[HSE06 on r2SCAN geometries] tin-doped AlSb (F-43m) with a dopant concentration of 5.4×10²⁰ atoms/cm³ (3.12% of the aluminum replaced), ordered neutral dopants, r2SCAN+rVV10 lattice parameters of the pristine host, spin-orbit coupling neglected (remark: not checked against measurements; a negative gap means that bands overlap): computed minimum filled-to-empty band gap E_gap of the doped material across the Brillouin-zone sampling points = -0.081 eV
[rev-vdW-DF2] AlFI adsorbed on the Al-terminated NiAl(100) surface (remark: this method missed its lab check; some starts fell apart, so it may be short-lived): formation energy (reference phases: Al(s), HF(g), HI(g), H₂(g)) = -3.98 eV
[r2SCAN] amorphous In-Ga-Zn oxide (In:Ga:Zn = 1:3:6), O atom (bonded to 2 Ga and 1 Zn; 3.78 Å from the defect) at interstitial H (charge +1; as a hydroxyl; nearest metals Ga at 2.4 Å, Ga at 2.5 Å, Zn at 2.8 Å, In at 3.4 Å and Zn at 3.5 Å) (remark: such values missed their lab check; a learned potential made the glass): ¹⁷O QCC (C_Q) = 5.39 MHz, asymmetry ηQ of the quadrupole coupling tensor = 0.77
[r2SCAN+rVV10] non-crystalline SiOₓ of composition x = 1.75 (Si₄₀O₇₀ cell), one NH3 molecule, at one cell's bottleneck, in a ring of 8 Si and 8 O atoms, centred 2.12 Å from the nearest atom of the undisturbed glass, closest contact H to O 2.26 Å (remark: not checked against measurements; the glass is a bond-switching model): permeation barrier (highest point on the lowest-barrier path through the glass, relative to the free gas) = 0.60 eV, activation energy for diffusion, from the most stable site to the top of the easiest path through the glass = 1.29 eV, zero-point energy correction to the permeation barrier = 0.11 eV
[harmonic transition-state theory on RPBE//rev-vdW-DF2] reaction CH₃C(O)CHC(CH₂)O* → CH₃C(O)CHCCH₂* + O* on Si-terminated IrSi(011) (axes b < a < c) precovered with 15.3 Si per nm², cell cross-section 1.57 nm^2 (remark: the surface itself rearranges; the barrier may be too high, as the path starts above the reactants' lowest state; the layer is metastable): log10 of the site-normalized backward rate constant in s⁻¹ at unit coverages, 300 °C = -5.5
[HSE06 at r2SCAN's lattice] MgO, N–N defect pair (N_O–N_O), charge +2, D2h symmetry, local vibrational mode: the 2nd highest of 2 (remark: its lab check passed, but had no case like this): vibrational frequency in the harmonic approximation = 745 1/cm
[RPBE//rev-vdW-DF2] the reaction MoF5* → MoF4* + F* on Si-terminated tetragonal MoSi2(112) precovered with 14.5 F per nm², 1.24 nm² cell (remark: the surface itself rearranges; the layer rearranges into a lower form than its reference; an adsorbed state may be short-lived; it may split as it lands; the layer has a lower arrangement that the search missed; counts from the reactant's rearranged layer; the top may be too high, as its layer is in a higher form than the reactant's; may include a further rebuilding of the surface): activation barrier relative to the adsorbed reactant = 3.13 eV
[PBEsol ΔSCF on r2SCAN+rVV10 geometries] α-Al₂O₃ (0001) (hydroxylated, bridging OH: 15.3 nm⁻²), O atom (in C5CrO5; bonded to C; 5.4 Å above the adsorbate-free surface's top heavy atom) of the adsorbed product of the step Cr(CO)6 → Cr(CO)5* + CO, adsorbate coverage of 0.73 per nm² (remark: not checked against measurements; the product may have lower forms): chemical shift ΔEb of the oxygen 1s binding energy relative to oxygen bonded to carbon in Cr(CO)₆ vapour = -2.55 eV
[HSE06] monoclinic (P21/c) HfO2 with Tb on 18.8% of the cation sites and compensating vacancies on 4.69% of the O sites, stress-free, one quasi-random Hf26Tb6O61 cell (remark: not checked against measurements): mean optical dielectric constant = 4.12
[r2SCAN+rVV10] single Ta adatom on Ir(111) with both in-plane lattice constants reduced by 1.5%: shortest distance to an Ir atom at the transition state of the lowest-barrier hop = 2.33 Å, adatom height at the transition state of the easiest hop, relative to the clean surface's outermost atom = 1.86 Å, Bader charge at the saddle point for the most favorable hop = 1.21 e, abs(ms) of the adatom from Hirshfeld partitioning, saddle point of the lowest-barrier hop = 0.00 μB
[harmonic transition-state theory on rev-vdW-DF2] dissociation of adsorbed MoO₂Br₂ into adsorbed MoOBr₂ and O on CH₃-precovered Mo(321) (7.2 CH₃ per nm²), cell cross-section 1.11 nm^2 (remark: this method missed its lab check on clean surfaces' barriers; the layer rearranges into a higher form than its reference, and a lower one may exist; the barrier may be too high, as the path starts above the reactants' lowest state; the search may have missed a lower arrangement of the layer; may be too fast, as any rise to the separated fragments isn't counted): log10 of the forward rate constant in s⁻¹ at 200 °C = 3.1, log10 of the forward rate constant in s⁻¹ at 300 °C = 4.8, log10 of the forward rate constant in s⁻¹ at 400 °C = 6.0
[PBE0-D3(BJ)/SMD//B3LYP-D4] neutral Si–O bond hydrolysis in SiF₃–OSiH₃ (SiO₂ cluster model) in water, etchant at 1 mol/L, no additional explicit waters, associative path (remark: this method missed its lab check): ΔGRC relative to isolated reactants (T = 25 °C) = 15.0 kJ/mol, G_rel of the 1st TS (forming Si–O bond, 25 °C, zero at separated reactants) = 26.9 kJ/mol, Gibbs free energy of the first intermediate (adduct) relative to the separated reactants at 25 °C = 22.7 kJ/mol, ΔG of TS2 vs. separated reactants (H transfer, 25 °C) = 108.1 kJ/mol, relative Gibbs energy of the adduct INT2 (25 °C, separated reactants as zero) = 41.3 kJ/mol, Gibbs free energy of TS3 (Si-O bond cleavage) relative to the separated reactants at 25 °C = 43.5 kJ/mol